Simulation summary

- Co8W2NbTa (space group P3m1): WC (remark: doubtful: it includes the strain energy of another functional's geometry) formation energy from the elements -0.10 eV/atom